| formula | case | functional | remark | electron-impact ionization rate coefficient (Maxwellian electrons, kT = 2 eV) [m³/s] | electron-impact ionization rate coefficient (Maxwellian electrons, kT = 3 eV) [m³/s] | electron-impact ionization rate coefficient (Maxwellian electrons, kT = 5 eV) [m³/s] | electron-impact ionization rate coefficient (Maxwellian electrons, kT = 10 eV) [m³/s] |
|---|---|---|---|---|---|---|---|
| gaseous TeO2Br | name: bromodioxotellurium | binary-encounter-Bethe (BEB) theory on Hartree-Fock orbitals with an ωB97M-V threshold | not checked against measurements; its ionization threshold is unsure | 1.6e-16 | 1.6e-15 | 1.1e-14 | 6.3e-14 |
| gaseous HiPr-fmd | name: N,N'-diisopropylformamidine | binary-encounter-Bethe (BEB) theory on Hartree-Fock orbitals with an ωB97M-V threshold | not checked against measurements | 5.1e-16 | 3.9e-15 | 2.6e-14 | 1.4e-13 |
| gaseous SiCl3(dmp) | name: trichloro(3-dimethylaminopropyl)silane | binary-encounter-Bethe (BEB) theory on Hartree-Fock orbitals with an ωB97M-V threshold | not checked against measurements | 4.8e-16 | 4.2e-15 | 3e-14 | 1.7e-13 |
| gaseous ScCl3(PH3) | name: trichloro(phosphine)scandium | binary-encounter-Bethe (BEB) theory on Hartree-Fock orbitals with an ωB97M-V threshold | not checked against measurements; Hartree-Fock's electronic state may differ from DFT's | 2.7e-16 | 2.8e-15 | 2.1e-14 | 1.2e-13 |
| gaseous BiF3 | name: bismuth trifluoride | binary-encounter-Bethe (BEB) theory on Hartree-Fock orbitals with an ωB97M-V threshold | not checked against measurements | 2.3e-17 | 3.3e-16 | 3.5e-15 | 2.7e-14 |
| gaseous CHF2OCH3 | name: difluoromethyl methyl ether | binary-encounter-Bethe (BEB) theory on Hartree-Fock orbitals with an ωB97M-V threshold | not checked against measurements | 3.8e-17 | 4.7e-16 | 4.5e-15 | 3.4e-14 |
| gaseous InH2(NEt2) | name: (diethylamido)dihydridoindium | binary-encounter-Bethe (BEB) theory on Hartree-Fock orbitals with an ωB97M-V threshold | not checked against measurements | 6.6e-16 | 4.3e-15 | 2.5e-14 | 1.2e-13 |
| gaseous VO2Cl | name: chlorodioxovanadium | binary-encounter-Bethe (BEB) theory on Hartree-Fock orbitals with an ωB97M-V threshold | not checked against measurements; its ionization threshold is unsure; Hartree-Fock's electronic state may differ from DFT's | 7.6e-17 | 8.9e-16 | 7.6e-15 | 4.8e-14 |